Calculated properties

With DFT (r2SCAN), we obtain for tetragonal YZr₄Rh₅ (space group P4/mmm) a N(EF) of 0.72 per eV per atom.